DFT results

DFT-PBEsol gives a single adatom of Ir at a step of type A (square microfacet) on Cu(111) (remark: the same calculation in r2SCAN+rVV10 missed its lab check on barriers; the adatom is metastable, as it's lower once it enters or rearranges the surface) an upper-terrace diffusion barrier (hopping) of 0.149 eV, a barrier to adatom hopping along the ascending step edge, on the lower terrace side of 0.626 eV, a step-down diffusion barrier via the hopping mechanism, relative to the upper-edge site of 1.461 eV, an excess energy of the hop-down transition state over the terrace-hop transition state of 1.107 eV, a descent saddle-point energy for the exchange mechanism, relative to the upper-edge adsorption site of 0.024 eV and an additional step-edge barrier for exchange descent, taken as descent saddle energy minus terrace saddle energy of -0.330 eV.